We ran r2SCAN on an additional N atom in a-Ru37Ta37N26 (mean across simulation cells, at the energetically most favorable site) (remark: a learned potential made the glass) and found that its distance from N to the nearest host atom is 2.01 Å and its coordination number of N is 4.3.
We ran HSE06 (partly with r²SCAN force constants) + T-matrix and Boltzmann transport on In_Zn in zinc-blende ZnSe (F-43m) (q = +1, defect density 1×10²⁰ cm⁻³, without phonon-carrier scattering) (remark: the same calculation in r2SCAN missed its lab check on dopants that give free carriers; the defect's scattering is probably a little low) and found that its mean phonon-defect scattering rate (0.5 THz) is 0.019 ns⁻¹, its mean phonon-defect scattering rate (1 THz) is 0.52 ns⁻¹, its mean phonon-defect scattering rate (1.5 THz) is 7.6 ns⁻¹, its mean phonon-defect scattering rate (2 THz) is 32 ns⁻¹ and its mean phonon-defect scattering rate (3 THz) is 11 ns⁻¹.